{"compound": "CaNi2Ga", "space_group": "P63/mmc", "system": "(10-10) surface, 10.6 Å film", "method": "hybrid DFT (HSE06)", "work function Φ [eV]": 3.27}
{"compound": "(101) delta′-dititanium nitride surface", "system": "3.7 Å thin film", "method": "HISS", "remark": "doubtful: the k-mesh, or the interpolation on it, may be too coarse", "work function Φ [eV]": 2.71}
{"compound": "Hf2Ni2Sn", "space_group": "P42/mnm", "system": "(101) surface, 9.7 Å film", "method": "hybrid DFT (HSE06)", "work function Φ [eV]": 3.81}
{"compound": "(100) tetragonal BaMgPtGe2 surface", "space_group": "I-4m2", "system": "8.8 Å thin film", "method": "DFT (r2SCAN)", "work function Φ [eV]": 3.25}
{"compound": "Sr2Pd2Bi3", "system": "(100) film, about 11 Å thick (on the ordered crystal's own axes), with Sb for the outermost Bi", "method": "hybrid DFT (HSE06)", "work function Φ [eV]": 3.11}
{"compound": "(110) tetragonal FeNi5 surface", "space_group": "P4/mmm", "system": "3.5 Å thin film", "method": "hybrid DFT (HSE06)", "remark": "doubtful", "work function Φ [eV]": 4.40}
{"compound": "monoclinic NbCr2Se6", "space_group": "C2/m", "system": "two-dimensional (2D) nanosheet, 1 ML", "method": "rVV10", "work function Φ [eV]": 5.55}
{"compound": "Sc3GaO", "space_group": "Cmcm", "system": "(110) surface, 9.5 Å film", "method": "HISS", "work function Φ [eV]": 2.98}